First-principles data

## WMoS3Te (space group Pm), sheet, 1 layer
rev-vdW-DF2 results
remark: doubtful
ionization potential (IP): 5.16 eV

## In8Te2Se3S3 (space group Pm), V_S⁰ center (site 2 of 3), vs. pure elements, 32 atoms/cell
rVV10 results
formation energy: 2.47 eV

## CaNiGa6 (space group P4/mmm), In_Ga center (9-fold site), substituted fraction x = 1/24
LDA results
remark: doubtful: it includes the strain energy of another functional's geometry
substitutional energy: 0.43 eV

## SrTiSn3 (space group P63/mmc)
r2SCAN+SOC results
electronic density of states near the Fermi level (within about 0.2 eV): 0.557 states/eV per atom

## (010) InAl2Sb3 surface (space group Imm2), 13.3 Å thick film
TPSS results
E_vac − E_CBM: 4.08 eV

## KGdS2 (space group R-3m)
r2SCAN results
maximum site-projected spin moment: 7.003 μB

## V2AlN (space group P63/mmc)
HSEsol results
electronic density of states near the Fermi level (within about 0.2 eV): 0.439 states/eV per atom

## AcHO2 (space group P21)
PBEsol results
calculated largest energy gap near the Fermi level: 3.638 eV
calculated energy gap between occupied and unoccupied states: 3.638 eV

## (100) FeRh2Co surface (space group I-4m2), 7.3 Å thick film
r2SCAN results
remark: doubtful
E_vac − EF: 4.54 eV

## (100) BaCaCdSb2 surface (space group Cmc21), 4.7 Å thick film
HSE06 results
calculated band gap Eg: 1.34 eV

## Bi2SSe2 (space group Pnma)
HSE06 results
calculated Eg^dir: 1.666 eV

## Ta2SiGe (space group Pmm2)
r2SCAN results
unit-cell edge length a: 3.260 angstrom
b-axis length: 4.014 angstrom
unit-cell edge length c: 4.997 angstrom

## Ti5NbAl6 (space group Immm), Zn_Al center (next to 4 Al, 2 Nb and 6 Ti), substituted fraction x = 1/18
TM results
electronic density of states near the Fermi level (within about 0.4 eV): 0.796 states/eV per atom

## PtTa2S6 (space group C2/m), P_S center (site 1 of 3), substituted fraction x = 1/18
SOGGA results
remark: doubtful: it includes the strain energy of another functional's geometry
substitutional energy: 1.54 eV

## Sc2GeS (space group R-3m)
HISS+SOC results
electronic density of states near the Fermi level (within about 0.2 eV): 0.147 states/eV per atom

## TaW2Mo (space group P4mm), V_Mo⁰ center, vs. pure elements, 32 atoms/cell
r2SCAN+D3(BJ)-ATM results
formation energy: 4.19 eV

## SrCaNi4Sn2 (space group P-6m2), Ga_Sn center, substituted fraction x = 1/8
HSE06 results
electronic density of states near the Fermi level (within about 0.4 eV): 0.468 states/eV per atom

## Sc2HfIn (space group P4/mmm), Lu_Sc center, substituted fraction x = 1/16
GAM results
remark: doubtful: it includes the strain energy of another functional's geometry
substitutional energy: 0.26 eV

## rock-salt NbC (space group Fm-3m), W substituting for Nb, 1 in 16
r2SCAN results
remark: doubtful
substitutional energy: 1.65 eV

## Y3Ru2Zn (space group P4/mmm), (110) surface, 9.6 Å film
HISS results
remark: doubtful
electronic density of states near the Fermi level (within about 0.2 eV): 0.598 states/eV per atom

## SrCaIr2Si2 (space group P4mm), V_Ir⁰ center, vs. pure elements, 24 atoms/cell
r2SCAN+rVV10 results
remark: doubtful: it includes the strain energy of another functional's geometry
formation energy: 2.51 eV

## Hf3Ti2Ge3 (space group P63/mcm), Si_Ge center, substituted fraction x = 1/12
optB88-vdW results
remark: doubtful: it includes the strain energy of another functional's geometry
substitutional energy: -0.29 eV

## SrZrSbAsO8 (space group Cm)
SevenNet-l3i5+D3(BJ) (machine-learned potential) results
remark: doubtful: the cell and its end members may not have kept one structure
E_mix (ref. SrZrAs2O8 and SrZrSb2O8, both C2/m): 62.34 meV per atom

## (010) SrS3 surface (space group Aea2), 12.1 Å thick film
HISS results
E_vac − E_CBM: 3.15 eV